DFT results

Within B3LYP-D4/C-PCM with no outer waters, [Ga(CH$_{3}$S)(H$_{2}$O)$_{5}$]²⁺(aq) (octahedral, singlet, ligand bound by 1 thiol S; ligand, in any protonation state: methanethiolate) is found to have a bond length from Ga to the ligand's thiol S of 2.266 Å, a shortest Ga–O(aqua) bond length of 2.050 Å and a longest Ga–water bond distance of 2.077 Å.